Calculated properties

Calculations on BaTiO$_{3}$ perovskite with 1 Mg on Ti sites and 1 oxygen vacancy per 8 f.u. (lowest-energy configuration found, relaxed to zero stress, space group Cm) with r2SCAN+rVV10 (remark: not checked against measurements) yield an effective CN of Ti atoms of 5.2, a largest Ti displacement magnitude u$_{max}$ from ideal positions of 0.19 angstrom, an average Mg bond length of 2.043 angstrom, a d$_{min}$ of Mg bonds of 1.954 angstrom, an effective CN of Mg atoms of 4.9 and a largest Mg displacement magnitude u$_{max}$ from ideal positions of 0.16 angstrom.